DFT results

PBEsol run on Be diffusion in fcc Rh (bulk) (remark: the same calculation in r2SCAN missed its lab check) finished: vacancy-mediated migration barrier of substitutional Be on Rh sites, as an Be–vacancy pair = 1.32 eV, migration barrier of the Be interstitial or interstitialcy = 2.37 eV